Computed values

tetragonal Ba₂PdAg₃Sb₄ (space group No. 115) / HISS (remark: doubtful) / density of states N(E) averaged over approximately E_F ± 0.4 eV: 0.325 states/eV per atom
hexagonal Mg₃RhPd₂Ga₃ (space group No. 189), neutral Rh-on-Ga antisite, 27 atoms per supercell / revTPSS / density of states N(E) averaged over approximately E_F ± 0.4 eV: 0.436 states/eV per atom
D022 VAl₃ / HSEsol / density of states N(E) averaged over approximately E_F ± 0.4 eV: 0.188 states/eV per atom
hexagonal YHf₃N₄ (space group No. 194), neutral Hf vacancy (site 1 of 2), 48 atoms per supercell / DFT-PBEsol / density of states N(E) averaged over approximately E_F ± 0.4 eV: 0.243 states/eV per atom
monoclinic Ag₃Al₅ (space group No. 10) / DFT (LDA) / density of states N(E) averaged over approximately E_F ± 0.4 eV: 0.303 states/eV per atom
orthorhombic TaIr (space group No. 51), substitutional Mn impurity at the Ir site (site 1 of 2), 1 out of 12 / DFT (LDA) / density of states N(E) averaged over approximately E_F ± 0.4 eV: 0.834 states/eV per atom
monoclinic Au₇Sb₃ (space group No. 12), substitutional Bi impurity at the Sb site (10-fold site), 8.33% Bi doping / DFT-PBEsol / density of states N(E) averaged over approximately E_F ± 0.4 eV: 0.369 states/eV per atom
TiNi3 (space group C2/m), Co substituting for Ni (site 1 of 2), 1 in 27 / DFT (r2SCAN) (remark: doubtful: the average over energy may be far from the value at the Fermi level itself, and can even change the other way) / density of states N(E) averaged over approximately E_F ± 0.4 eV: 0.526 states/eV per atom
rhombohedral Ti₂AlN (space group No. 160), substitutional Nb impurity at the Ti site (site 2 of 2), 1 out of 14 / r2SCAN+SOC / density of states N(E) averaged over approximately E_F ± 0.4 eV: 0.406 states/eV per atom
Sc2Ge (space group P4/nmm) / WC / density of states N(E) averaged over approximately E_F ± 0.4 eV: 0.935 states/eV per atom
cubic Ti₆Ir₇Al₁₆ (space group No. 225), substitutional Na impurity at the Ti site, 1 out of 6 / DFT-PBEsol / density of states N(E) averaged over approximately E_F ± 0.4 eV: 0.593 states/eV per atom
orthorhombic FeCo₂Ge₂ (space group No. 51), substitutional Sb impurity at the Ge site (9-fold site), 25% Sb doping / LDA (VWN) / density of states N(E) averaged over approximately E_F ± 0.4 eV: 0.968 states/eV per atom / spin polarisation near the Fermi level: -31.19 % / net spin magnetic moment per cell: 4.947 μB / highest spin magnetic moment among all atomic sites: 2.143 μB
cubic V₄AlSe₈ (space group No. 216) / DFT-PBEsol / density of states N(E) averaged over approximately E_F ± 0.4 eV: 0.445 states/eV per atom / spin polarisation near the Fermi level: -1.75 % / highest spin magnetic moment among all atomic sites: 1.194 μB
hexagonal Sc₃ZnO (space group No. 176), neutral O vacancy, 30 atoms per supercell / DFT-PBEsol / density of states N(E) averaged over approximately E_F ± 0.4 eV: 0.924 states/eV per atom
tetragonal HfWO₄ (space group No. 109) / DFT-PBEsol / density of states N(E) averaged over approximately E_F ± 0.4 eV: 0.374 states/eV per atom
cubic Pt₂Al (space group No. 225), substitutional Ir impurity at the Pt site, 1 out of 16 / r2SCAN+SOC / density of states N(E) averaged over approximately E_F ± 0.4 eV: 0.342 states/eV per atom